Relaxed structures from a DFT study of these cases:
- tetrakis(dimethylamido)hafnium adsorbed on a full inhibitor layer of (dimethylamino)trimethylsilane (bound by SiMe3(NMe2) + H* → SiC3H9* + C2H7N; 2.3 per nm²) on hydroxylated rutile SnO2(110), with 4.7 terminal OH and 4.7 bridging OH per nm²
- the reaction O-[C3H9Si]* + Hf(NMe2)4 → O-Hf(NMe2)3* + [C3H9Si]NMe2 (Hf(NMe2)4 = tetrakis(dimethylamido)hafnium) at a full inhibitor layer of (dimethylamino)trimethylsilane (bound by SiMe3(NMe2) + H* → SiC3H9* + C2H7N; 2.3 per nm²) on hydroxylated rutile SnO2(110), with 4.7 terminal OH and 4.7 bridging OH per nm²
- the reaction O-H* + Hf(NMe2)4 → O-Hf(NMe2)3* + HNMe2 (Hf(NMe2)4 = tetrakis(dimethylamido)hafnium) at a full inhibitor layer of (dimethylamino)trimethylsilane (bound by SiMe3(NMe2) + H* → SiC3H9* + C2H7N; 2.3 per nm²) on hydroxylated rutile SnO2(110), with 4.7 terminal OH and 4.7 bridging OH per nm²
- tetrakis(dimethylamido)hafnium adsorbed on a full inhibitor layer of (dimethylamino)trimethylsilane (bound by SiMe3(NMe2) + H* → SiC3H9* + C2H7N; 2.3 per nm²), less one molecule per cell, on hydroxylated rutile SnO2(110), with 4.7 terminal OH and 4.7 bridging OH per nm²
- the reaction O-H* + Hf(NMe2)4 → O-Hf(NMe2)3* + HNMe2 (Hf(NMe2)4 = tetrakis(dimethylamido)hafnium) at a full inhibitor layer of (dimethylamino)trimethylsilane (bound by SiMe3(NMe2) + H* → SiC3H9* + C2H7N; 2.3 per nm²), less one molecule per cell, on hydroxylated rutile SnO2(110), with 4.7 terminal OH and 4.7 bridging OH per nm²
- the reaction O-[C3H9Si]* + Hf(NMe2)4 → O-Hf(NMe2)3* + [C3H9Si]NMe2 (Hf(NMe2)4 = tetrakis(dimethylamido)hafnium) at a full inhibitor layer of (dimethylamino)trimethylsilane (bound by SiMe3(NMe2) + H* → SiC3H9* + C2H7N; 2.3 per nm²), less one molecule per cell, on hydroxylated rutile SnO2(110), with 4.7 terminal OH and 4.7 bridging OH per nm²

They can include metastable forms and reference structures, such as a clean host or a free molecule. Learned potentials proposed many of the starting structures, and made any amorphous part.

A slab (C9H49HfN3O108SiSn48), relaxed in r2SCAN+rVV10 with the first 90 atoms held:
219
Lattice="11.7086 0 0 4.0184 10.9974 0 0 0 35" pbc="T T F"
H 0.828 0.143 6.003
H 3.453 1.976 6.006
H 6.062 3.806 6
H 8.692 5.643 6.003
H 11.317 7.475 6.007
H 13.927 9.304 6.001
O 2.922 1.295 6.444
O 5.537 3.125 6.444
O 8.164 4.962 6.444
O 10.786 6.794 6.445
O 13.402 8.622 6.445
O 4.319 10.459 6.444
H 6.565 1.755 6.693
H 9.187 3.588 6.692
H 11.807 5.422 6.694
H 2.718 7.256 6.695
H 5.341 9.089 6.694
H 7.963 10.921 6.693
O 7.095 1.01 7.107
O 9.716 2.843 7.107
O 12.337 4.676 7.109
O 3.249 6.51 7.108
O 5.871 8.343 7.108
O 8.492 10.176 7.108
O 9.669 0.12 8.24
O 12.29 1.953 8.241
O 3.202 3.786 8.242
O 5.824 5.619 8.24
O 8.445 7.452 8.241
O 11.066 9.284 8.242
Sn 2.659 1.777 8.392
Sn 5.279 3.61 8.392
Sn 7.901 5.443 8.391
Sn 10.522 7.275 8.392
Sn 13.143 9.109 8.392
Sn 4.056 10.942 8.392
Sn 8.5 1.793 8.464
Sn 11.122 3.626 8.466
Sn 2.034 5.459 8.466
Sn 4.655 7.292 8.465
Sn 7.277 9.125 8.466
Sn 9.898 10.958 8.466
O 4.719 1.633 8.638
O 7.339 3.466 8.635
O 9.961 5.299 8.638
O 12.582 7.132 8.639
O 3.494 8.965 8.635
O 6.116 10.798 8.637
O 7.262 0.776 9.745
O 9.883 2.609 9.745
O 12.504 4.442 9.746
O 3.417 6.274 9.745
O 6.038 8.107 9.745
O 8.659 9.94 9.746
O 11.658 0.071 10.449
O 2.571 1.904 10.45
O 5.192 3.738 10.449
O 7.813 5.571 10.449
O 10.434 7.403 10.45
O 13.055 9.236 10.45
Sn 1.314 0.911 11.747
O 5.114 1.058 11.712
Sn 3.936 2.744 11.747
O 7.735 2.891 11.712
Sn 6.556 4.577 11.747
O 10.356 4.724 11.713
Sn 9.178 6.41 11.747
O 12.977 6.557 11.713
Sn 11.799 8.243 11.747
O 3.89 8.39 11.713
Sn 14.42 10.076 11.748
O 6.511 10.223 11.714
Sn 7.173 0.905 11.802
Sn 9.794 2.737 11.802
Sn 12.415 4.57 11.802
Sn 3.328 6.403 11.802
Sn 5.949 8.236 11.802
Sn 8.57 10.069 11.802
O 9.226 0.759 11.857
O 11.847 2.592 11.857
O 2.76 4.425 11.857
O 5.381 6.258 11.858
O 8.002 8.091 11.858
O 10.623 9.924 11.857
O 2.657 1.782 13.054
O 5.278 3.615 13.054
O 7.899 5.448 13.054
O 10.52 7.281 13.055
O 13.141 9.114 13.055
O 4.054 10.947 13.054
O 5.898 8.312 13.845
O 7.125 0.976 13.857
O 9.744 2.808 13.857
O 12.363 4.638 13.857
O 3.271 6.472 13.85
O 8.526 10.145 13.852
O 5.795 5.662 15.049
Sn 11.694 0.019 15.097
O 9.642 0.164 15.056
Sn 2.607 1.856 15.095
O 12.261 1.997 15.062
Sn 5.231 3.684 15.101
O 3.178 3.835 15.059
Sn 7.849 5.516 15.099
Sn 4.618 7.34 15.135
Sn 10.47 7.352 15.096
O 8.415 7.495 15.054
Sn 7.246 9.182 15.142
Sn 13.093 9.184 15.097
O 11.04 9.331 15.061
Sn 5.847 0.016 15.166
O 4.665 1.699 15.201
Sn 8.469 1.847 15.164
O 7.288 3.531 15.207
Sn 11.082 3.677 15.165
O 9.906 5.365 15.207
Sn 13.705 5.512 15.16
O 12.53 7.198 15.199
O 3.445 9.03 15.204
O 6.063 10.865 15.203
O 5.986 8.173 16.431
O 7.211 0.861 16.471
O 9.827 2.684 16.481
O 12.451 4.517 16.463
O 3.368 6.366 16.464
O 8.605 10.006 16.462
O 11.594 0.149 17.167
O 2.518 1.993 17.159
O 5.15 3.814 17.169
O 7.755 5.635 17.169
O 10.383 7.474 17.156
O 13.015 9.308 17.162
O 5.047 1.119 18.251
O 7.696 2.958 18.342
O 10.306 4.778 18.288
O 12.932 6.629 18.267
O 3.865 8.471 18.347
O 6.437 10.276 18.251
Sn 1.284 0.969 18.415
Sn 3.903 2.795 18.441
Sn 9.15 6.45 18.427
Sn 11.762 8.298 18.431
Sn 14.376 10.133 18.442
Sn 7.111 0.98 18.522
Sn 6.522 4.625 18.455
Sn 12.369 4.649 18.51
Sn 3.278 6.479 18.517
Sn 5.914 8.302 18.454
Sn 8.512 10.14 18.519
Sn 9.751 2.802 18.553
O 9.19 0.801 18.701
O 11.83 2.638 18.696
O 2.738 4.47 18.677
O 5.36 6.311 18.694
O 7.967 8.111 18.67
O 10.595 9.965 18.672
O 2.686 1.721 19.802
O 5.3 3.578 19.816
O 7.929 5.424 19.821
O 10.549 7.243 19.791
O 13.168 9.078 19.805
O 4.08 10.948 19.806
H 3.189 0.957 20.204
H 5.817 2.807 20.212
H 8.449 4.689 20.243
H 11.092 6.498 20.194
H 13.7 8.33 20.212
H 4.601 10.244 20.249
O 8.136 10.434 20.449
O 6.7 1.388 20.465
O 9.531 3.264 20.503
O 12.149 5.184 20.455
O 3.018 6.966 20.47
O 5.766 8.726 20.506
H 6.072 0.709 20.76
H 11.664 4.499 20.935
H 2.468 6.292 20.896
H 5.142 8.099 20.908
H 5.737 6.313 21.442
H 8.667 0.387 21.612
H 10.432 0.357 21.742
Hf 7.397 9.286 21.944
H 11.105 9.441 21.869
Si 9.557 2.658 22.04
C 9.521 0.801 22.148
H 10.57 7.088 22.349
H 12.028 2.915 22.365
H 7.159 3.086 22.48
C 5.747 6.459 22.524
H 4.261 1.175 22.555
N 9.273 8.721 22.64
H 10.057 10.675 22.601
C 10.387 9.637 22.685
H 2.707 1.967 22.837
H 8.889 6.669 22.759
C 11.125 3.253 22.885
C 8.1 3.397 22.94
H 8.146 4.488 22.921
H 4.702 6.488 22.871
N 6.478 7.646 22.903
H 11.169 4.343 22.978
H 6.196 5.557 22.963
C 9.695 7.378 22.951
N 6.709 10.86 23.039
H 9.443 0.505 23.199
C 3.356 1.144 23.165
H 0.779 0.632 23.493
H 10.944 9.551 23.629
H 4.96 9.87 23.653
C 5.476 10.822 23.799
H 11.174 2.849 23.901
H 8.085 3.088 23.988
H 9.992 7.278 24.007
H 3.642 1.344 24.207
C 6.668 7.671 24.341
H 7.236 6.794 24.689
H 7.22 8.563 24.653
H 5.706 7.666 24.877
H 5.662 10.942 24.878

A slab (C9H49HfN3O108SiSn48), relaxed in r2SCAN+rVV10 with the first 90 atoms held:
219
Lattice="11.7086 0 0 4.0184 10.9974 0 0 0 35" pbc="T T F"
H 0.828 0.143 6.003
H 3.453 1.976 6.006
H 6.062 3.806 6
H 8.692 5.643 6.003
H 11.317 7.475 6.007
H 13.927 9.304 6.001
O 2.922 1.295 6.444
O 5.537 3.125 6.444
O 8.164 4.962 6.444
O 10.786 6.794 6.445
O 13.402 8.622 6.445
O 4.319 10.459 6.444
H 6.565 1.755 6.693
H 9.187 3.588 6.692
H 11.807 5.422 6.694
H 2.718 7.256 6.695
H 5.341 9.089 6.694
H 7.963 10.921 6.693
O 7.095 1.01 7.107
O 9.716 2.843 7.107
O 12.337 4.676 7.109
O 3.249 6.51 7.108
O 5.871 8.343 7.108
O 8.492 10.176 7.108
O 9.669 0.12 8.24
O 12.29 1.953 8.241
O 3.202 3.786 8.242
O 5.824 5.619 8.24
O 8.445 7.452 8.241
O 11.066 9.284 8.242
Sn 2.659 1.777 8.392
Sn 5.279 3.61 8.392
Sn 7.901 5.443 8.391
Sn 10.522 7.275 8.392
Sn 13.143 9.109 8.392
Sn 4.056 10.942 8.392
Sn 8.5 1.793 8.464
Sn 11.122 3.626 8.466
Sn 2.034 5.459 8.466
Sn 4.655 7.292 8.465
Sn 7.277 9.125 8.466
Sn 9.898 10.958 8.466
O 4.719 1.633 8.638
O 7.339 3.466 8.635
O 9.961 5.299 8.638
O 12.582 7.132 8.639
O 3.494 8.965 8.635
O 6.116 10.798 8.637
O 7.262 0.776 9.745
O 9.883 2.609 9.745
O 12.504 4.442 9.746
O 3.417 6.274 9.745
O 6.038 8.107 9.745
O 8.659 9.94 9.746
O 11.658 0.071 10.449
O 2.571 1.904 10.45
O 5.192 3.738 10.449
O 7.813 5.571 10.449
O 10.434 7.403 10.45
O 13.055 9.236 10.45
Sn 1.314 0.911 11.747
O 5.114 1.058 11.712
Sn 3.936 2.744 11.747
O 7.735 2.891 11.712
Sn 6.556 4.577 11.747
O 10.356 4.724 11.713
Sn 9.178 6.41 11.747
O 12.977 6.557 11.713
Sn 11.799 8.243 11.747
O 3.89 8.39 11.713
Sn 14.42 10.076 11.748
O 6.511 10.223 11.714
Sn 7.173 0.905 11.802
Sn 9.794 2.737 11.802
Sn 12.415 4.57 11.802
Sn 3.328 6.403 11.802
Sn 5.949 8.236 11.802
Sn 8.57 10.069 11.802
O 9.226 0.759 11.857
O 11.847 2.592 11.857
O 2.76 4.425 11.857
O 5.381 6.258 11.858
O 8.002 8.091 11.858
O 10.623 9.924 11.857
O 2.657 1.782 13.054
O 5.278 3.615 13.054
O 7.899 5.448 13.054
O 10.52 7.281 13.055
O 13.141 9.114 13.055
O 4.054 10.947 13.054
O 5.897 8.312 13.846
O 7.125 0.976 13.86
O 9.744 2.808 13.859
O 12.363 4.638 13.859
O 3.27 6.472 13.852
O 8.527 10.146 13.853
Sn 11.694 0.019 15.096
O 9.642 0.164 15.06
Sn 2.607 1.855 15.094
O 12.262 1.997 15.066
Sn 5.231 3.683 15.1
O 3.178 3.835 15.064
Sn 7.849 5.516 15.098
O 5.795 5.662 15.053
Sn 4.617 7.34 15.134
Sn 10.47 7.351 15.095
O 8.415 7.495 15.056
Sn 7.247 9.182 15.139
Sn 13.093 9.183 15.096
O 11.04 9.331 15.065
Sn 5.847 0.016 15.166
O 4.665 1.699 15.206
Sn 8.469 1.847 15.165
O 7.288 3.531 15.211
Sn 11.081 3.677 15.166
O 9.906 5.364 15.211
Sn 13.705 5.512 15.161
O 12.529 7.198 15.204
O 3.445 9.029 15.208
O 6.063 10.864 15.208
O 5.986 8.174 16.432
O 7.21 0.862 16.476
O 9.827 2.684 16.486
O 12.451 4.518 16.468
O 3.368 6.366 16.468
O 8.603 10.006 16.465
O 11.595 0.148 17.17
O 2.519 1.991 17.162
O 5.151 3.813 17.173
O 7.755 5.637 17.173
O 10.382 7.474 17.16
O 13.015 9.307 17.165
O 5.045 1.118 18.263
O 10.304 4.777 18.295
O 12.933 6.629 18.276
O 6.438 10.274 18.266
Sn 1.282 0.97 18.416
Sn 3.903 2.797 18.442
O 7.697 2.958 18.353
Sn 9.15 6.449 18.428
Sn 11.761 8.297 18.432
O 3.866 8.472 18.355
Sn 14.375 10.134 18.443
Sn 7.111 0.98 18.526
Sn 6.522 4.625 18.456
Sn 12.369 4.648 18.512
Sn 3.278 6.479 18.518
Sn 5.914 8.3 18.45
Sn 8.514 10.138 18.516
Sn 9.751 2.801 18.555
O 9.19 0.801 18.708
O 11.83 2.638 18.702
O 2.737 4.47 18.685
O 5.361 6.311 18.699
O 7.965 8.11 18.687
O 10.593 9.964 18.678
O 2.684 1.723 19.807
O 5.299 3.58 19.821
O 7.929 5.425 19.828
O 10.55 7.242 19.795
O 13.166 9.077 19.81
O 4.08 10.948 19.811
H 3.188 0.962 20.207
H 5.816 2.81 20.216
H 8.449 4.689 20.247
H 11.093 6.494 20.192
H 13.699 8.33 20.214
H 4.598 10.241 20.249
O 6.698 1.38 20.473
O 9.535 3.258 20.512
O 12.141 5.178 20.461
O 3.028 6.966 20.476
O 5.759 8.709 20.515
O 8.144 10.421 20.455
H 6.055 0.709 20.754
H 11.641 4.495 20.926
H 2.483 6.29 20.905
H 5.118 8.088 20.9
H 5.739 6.291 21.433
H 8.664 0.374 21.609
H 10.428 0.338 21.734
Hf 7.397 9.252 21.915
H 11.12 9.392 21.869
Si 9.562 2.641 22.041
C 9.521 0.783 22.144
H 12.033 2.884 22.357
H 10.629 7.059 22.358
H 7.168 3.08 22.477
C 5.759 6.422 22.517
H 4.265 1.128 22.561
H 8.918 6.598 22.564
N 9.283 8.658 22.596
H 10.063 10.611 22.608
C 10.394 9.574 22.679
H 2.698 1.897 22.838
C 11.136 3.222 22.888
H 6.202 5.51 22.941
H 4.717 6.458 22.873
C 9.691 7.304 22.875
N 6.503 7.597 22.906
C 8.107 3.372 22.953
H 11.188 4.31 22.989
H 8.161 4.463 22.963
N 6.735 10.793 23.063
H 9.444 0.485 23.195
C 3.362 1.089 23.173
H 0.795 0.553 23.497
H 10.937 9.467 23.629
H 4.989 9.792 23.667
C 5.495 10.749 23.813
H 11.188 2.807 23.899
H 8.08 3.035 23.993
H 9.87 7.151 23.952
H 3.648 1.304 24.213
C 6.714 7.599 24.34
H 7.292 6.718 24.663
H 7.263 8.49 24.658
H 5.76 7.574 24.888
H 5.673 10.874 24.892
